Calculated properties

Compound; Space group; Functional; Remark; Result
GaNb2Pt9; P4/mmm; r²SCAN; -; "4d-projected local density of states at the Fermi level per eV per niobium atom 1.92; 5d-projected local density of states at the Fermi level per eV per platinum atom 0.32; 4s-projected local density of states at the Fermi level per eV per gallium atom 0.025; 4p-projected local density of states at the Fermi level per eV per gallium atom 0.43"
ZrCoRu2B; P4/mmm; r²SCAN; -; "volume dependence of the magnetic moment, ∂ln m/∂ln V 2.46; bulk modulus 223 GPa"
As4BaIn2Sr2; C2/m; r2SCAN with spin–orbit coupling; -; r2SCAN+SOC band gap 0.26 eV
NiMoO4; Cmcm; r2SCAN+U; -; net spin moment 0.00 μB/atom
Cl2Te3; P21/c; r2SCAN+rVV10; -; "per-atom electron population of the occupied Te(5s) states 1.9; mean energy of the filled tellurium 5s states measured from the valence band edge -10.90 eV; per-atom electron population of the occupied Te(5p) states 3.7; mean energy of the filled tellurium 5p states measured from the valence band edge -2.81 eV; per-atom electron population of the occupied Cl(3p) states 5.5; mean energy of the filled chlorine 3p states measured from the valence band edge -2.74 eV"
Br8LiPu2Rb; P2/m; r2SCAN+rVV10; -; effective mass of holes in the b direction 31 m₀
Ca2Se3Sr; Immm; r2SCAN+rVV10; -; volume 27.3 Å^3/atom
I6In2NaTi; P1; HSE06; -; maximum magnitude of the atomic-sphere moment μ(Ti) 0.93 Bohr magnetons
CaFe2(PO4)2(OH); Pbam; r2SCAN+U shifted to the HSE06 gap; -; "na(589 nm) 1.96; nb(589 nm) 1.87; c-axis refractive index at 589 nm 1.87"
H2LiPSe2; C2/m; r2SCAN+rVV10; -; volume 18.1 Å^3/atom
C2Mg3Ni9P; P-3m1; r²SCAN; -; "ratio of absorption cross-section to particle volume for a small sphere suspended in water at wavelengths of 400 to 700 nm 23 μm²/μm³; ratio of absorption cross-section to particle volume for a small sphere suspended in water at wavelengths of 700 to 1350 nm 6.2 μm²/μm³"
RbAg2FeF8; P-1; r2SCAN+U; -; volume 15.8 Å^3/atom
O4TaTl; P2/c; HSE06; -; "computed minimum vertical gap between the valence and conduction bands 3.90 eV; computed band-gap energy (incl. SOC) 3.66 eV; computed minimum vertical band gap in the presence of SOC 3.90 eV"
CaGaIr2P; P4/nmm; r²SCAN; -; "unscreened free-electron (Drude) plasma energy 4.35 eV; energy of the lowest-lying plasmon 18.48 eV; fraction of incident sunlight absorbed by an opaque specimen 44 %; visible light transmission (VLT) through a 10 nm film 30 %; bandwidth of hyperbolic dispersion 0.00 eV; average interband ε₂ between 800 and 2500 nm 30"
Pb2Rb2SeTe2; C2/m; r2SCAN+rVV10; -; "per-atom electron population of the occupied Rb(4p) states 6.0; mean energy of the filled rubidium 4p states measured from the valence band edge -11.59 eV; per-atom electron population of the occupied Pb(6s) states 1.9; mean energy of the filled lead 6s states measured from the valence band edge -7.83 eV; per-atom electron population of the occupied Pb(6p) states 1.8; per-atom electron population of the occupied Te(5s) states 1.8"
C22H12MnO8; P-1; r2SCAN+rVV10; -; B0 38 GPa
Ag4NiSc5; P4/mmm; r²SCAN; metallic, and in good metals electrons carry most of the heat; "ratio of bulk to shear moduli (K/G) 2.72; vl 4.72 km s⁻¹; sound velocity vT (shear mode) 2.34 km s⁻¹; Debye velocity 2.63 km s⁻¹; Debye temperature TD 293 K; κ_min 0.73 W m⁻¹ K⁻¹"
BrI2Ir; C2/m; HSE06; -; computed Eg 2.22 eV
BiTe3Zr4; Pmmn; r2SCAN+rVV10; -; "interband ε2 at 0.5 eV 29; interband ε2 at 0.75 eV 23; interband ε2 at 1 eV 17; interband ε2 at 1.25 eV 21; interband ε2 at 1.5 eV 21; interband ε2 at 2 eV 18"
BrF2GeK; P21/m; r2SCAN+rVV10; -; "density of states effective mass for electrons 3.5 m₀; conduction-band effective DOS at 300 K 1.7e+20 per cm³; spacing of the two lowest CBs 0.00 eV; hole effective mass 1.8 m₀; DOS effective mass m*_DOS (holes) 5.1 m₀; effective density of states in the valence band at 300 K 2.9e+20 per cm³"
TlHgMnCl5; C2/c; r2SCAN+U+rVV10 shifted to the HSE06 gap; -; "photon energy hν at the 1 per micron onset of direct absorption 3.28 eV; computed onset–gap separation (E_onset − E_gap) 0.16 eV; photon energy hν at the 10 per micron onset of direct absorption 3.84 eV; linear absorption coefficient (direct transitions, 589 nm) 0.00 per μm; ideal solar cell efficiency η (thickness L = 0.5 μm, direct absorption) 2.1 %"
BaNiO6Re; C2; HSE06; -; computed Eg 2.55 eV
CuLa2MnS5; Cmc21; r²SCAN; -; "Mn 3d-band center vs. EF (occupied states) -3.35 eV; per-atom electron population of the occupied S(3p) states 4.8; S 3p-band center vs. EF (occupied states) -3.07 eV"
MnNa2O7P2; P1; r2SCAN+U; -; theoretical density 3.01 g/cm^3